DFT results

We ran GGA-PBEsol on the (100) face of tetragonal VGeSb in P4/nmm, no. 129 (5.4 Å thick layer) and found that its work function φ is 4.5 eV.
When the (110) face of tetragonal Ti4VPd3 in P4/mmm, no. 123 (6.1 Å thick layer) is calculated with DFT-LDA, the work function φ is 4.0 eV.
We ran HSEsol on the (100) face of monoclinic CaVAs2O8 in C2/m, no. 12 (12.0 Å thick layer) and found that its work function φ is 6.9 eV.
When the (110) face of tetragonal YAg8 in I4/mmm, no. 139 (12.4 Å thick layer) is calculated with r2SCAN+SOC, the work function φ is 4.1 eV.
We ran HSE on the (001) face of monoclinic RhAsP in P21/c, no. 14 (11.0 Å thick layer) and found that its work function φ is 5.0 eV.
When the (110) surface of Sc2ZrZn in P4/mmm (9.0 Å film) is calculated with GGA-PBEsol, the work function φ is 3.5 eV.
We ran GGA-PBEsol on the (11-20) face of hexagonal CrRu3 in P-6m2, no. 187 (8.0 Å thick layer) and found that its work function φ is 4.5 eV.
We ran r²SCAN on the (11-20) face of hexagonal Ni3C in P6322, no. 182 (11.3 Å thick layer) and found that its work function φ is 4.6 eV.
When the (100) face of tetragonal Pt2AuGa2 in P4/mbm, no. 127 (3.7 Å thick layer) is calculated with HSE, the work function φ is 4.7 eV.
When a thin film exposing the (11-20) face of CuFeSb (roughly 8 Å in thickness, outermost Cu sites occupied by Pd) is calculated with r²SCAN (remark: doubtful), the work function φ is 4.5 eV.
When the (11-20) face of rhombohedral BaIr2PdGa4 in R-3m, no. 166 (10.6 Å thick layer) is calculated with HSE, the work function φ is 3.8 eV.
When the (10-10) face of hexagonal TiPo in P63/mmc, no. 194 (12.9 Å thick layer) is calculated with HSE, the work function φ is 3.9 eV.
When the (100) face of tetragonal SrMnPdAs2 in I-4m2, no. 119 (4.2 Å thick layer) is calculated with HSE, the work function φ is 4.7 eV.
When a thin film exposing the (100) face of Hf2TaSi2 (~14 Å thick, indexed on the ordered crystal's axes) is calculated with HSE, the work function φ is 4.0 eV.
When a (10-10) film of MgRh2 (about 13 Å thick) is calculated with GGA-PBEsol, the work function φ is 4.1 eV.
When a thin film exposing the (110) face of Sc3Pd2Zn (roughly 9 Å in thickness, outermost Pd sites occupied by Au) is calculated with BEEF-vdW, the work function φ is 3.9 eV.
When the (110) face of tetragonal Nb2WCrC2 in P4mm, no. 99 (8.9 Å thick layer) is calculated with HISS, the work function φ is 4.5 eV.
When the (11-20) face of trigonal Co6PdNi in P3m1, no. 156 (6.3 Å thick layer) is calculated with HSEsol (remark: doubtful: the cells may be in different spin or electronic states, so their differences needn't come from the stated change), the work function φ is 4.3 eV.
We ran PBEsol+SOC on the (100) surface of Au2Zn2In in P4/mbm (3.9 Å film) and found that its work function φ is 4.4 eV.
We ran r²SCAN on a thin film exposing the (11-20) face of CoPt2Ni2Si4 (roughly 8 Å in thickness, outermost Co sites occupied by Ir) and found that its work function φ is 5.0 eV.
We ran r²SCAN on the (010) face of monoclinic PtPdSi2 in P21/m, no. 11 (7.1 Å thick layer) and found that its work function φ is 4.9 eV.
We ran DFT-LDA on the (100) face of tetragonal Y2ZrAs3 in I4/mmm, no. 139 (8.0 Å thick layer) and found that its work function φ is 3.9 eV.
When the (10-10) face of hexagonal Mg2IrAl3 in P63/mmc, no. 194 (13.6 Å thick layer) is calculated with GGA-PBEsol, the work function φ is 3.8 eV.
When the (100) face of triclinic V2AgO6 in P-1, no. 2 (13.8 Å thick layer) is calculated with GGA-PBEsol, the work function φ is 6.6 eV.